Crystal; Theory; Ta-C bond length in the transition state (breaking bond) [angstrom]; C–H distance in the transition state, forming bond [angstrom]; ν_imag of the transition state (magnitude, slab frozen) [cm-1]; Q_ads^TS (Bader, net) [e]; Zero-point energy contribution to the forward activation barrier [eV]
step Ta(CH3)2* + H* → Ta(CH3)* + CH4* on Al3Ta(110) with Al termination; rev-vdW-DF2; 2.38; 1.43; 963; -1.20; 0.05